Simulation summary

Calculations on Gd3ReO7 (Cmcm) with r²SCAN yield an E_hull of 30 meV atom⁻¹, a cohesive energy per atom of 6.71 eV per atom, a calculated density of 8.79 g/cm^3 and a formation energy E_f calculated with spin–orbit coupling (SOC) of -3.113 eV per atom.

With r²SCAN, we obtain for Pd3AuB (C2/m, monoclinic) a d_NN(Pd–B) of 2.13 Å and a d_NN(Pd–Au) of 2.80 Å.

Calculations on Rh3Be5 (Cmmm, orthorhombic) with r²SCAN yield a resistivity–mean free path product along the worst axis of 27.3 ×10⁻¹⁶ Ω m².

With r²SCAN, we obtain for NbMnP (P-62m, hexagonal) an average volume per atom of 13.6 Å³/atom.

Calculations on SrBiO2Cl (Cmcm, orthorhombic) with r2SCAN shifted to the HSE06 gap+SOC yield a direct absorption edge (α = 1 μm⁻¹) of 4.59 eV, a calculated energy difference ΔE (absorption onset minus band gap) of 0.38 eV, a direct absorption edge (α = 10 μm⁻¹) of 4.81 eV, an α_dir(589 nm) of 0.00 per μm and a η_max of an ideal 0.5 μm thick solar cell (direct transitions only) of 0.0 %.

With r2SCAN+U shifted to the HSE06 gap, we obtain for CuMgFeF6 (P4_2nm, tetragonal) a calculated energy difference ΔE (absorption onset minus band gap) of 0.05 eV, a direct absorption edge (α = 10 μm⁻¹) of 1.33 eV and an α_dir(589 nm) of 0.57 per μm.

With r²SCAN, we obtain for PdPt12Zn3 (P4/mmm, tetragonal) an electronic DOS at the Fermi energy of 0.79 per eV per atom.

Calculations on FeCo4Zn (Cmmm, orthorhombic) with r²SCAN yield a Fe 3d projected DOS at the Fermi level (states/eV per Fe atom) of 0.26, a Co 3d projected DOS at the Fermi level (states/eV per Co atom) of 0.81 and a Zn 3d projected DOS at the Fermi level (states/eV per Zn atom) of 0.025.

With r²SCAN, we obtain for YCu6Ge2 (P4/mmm, tetragonal) a CIELAB lightness of 80, an a* of 3, a b* (CIELAB color) of 6 and a chroma C* of 7.

Calculations on ScPdAgGa (F-43m, cubic) with r²SCAN yield a ħω_p of 4.99 eV, a r.m.s. Fermi speed of 5.73 ×10⁵ m/s and a ρ_0 × λ of 11.9 ×10⁻¹⁶ Ω m².

Calculations on MgVO3 (Cmcm, orthorhombic) with r2SCAN+U yield a V_zz(Mg) of -0.187 ×10²¹ V/m², an EFG asymmetry parameter η at the Mg site of 0.09, a magnitude of e²qQ/h at the Mg site of 0.902 MHz, a highest NQR transition frequency for Mg of 0.270 MHz, a V_zz(V) of 7.82 ×10²¹ V/m² and an EFG asymmetry parameter η at the V site of 0.06.

With r2SCAN+rVV10 shifted to the HSE06 gap, we obtain for Cs2PtBr2F4 (I4/mmm, tetragonal) a n(E ⊥ c) at 589 nm of 1.75 and a refractive index n_c at 589 nm of 2.41.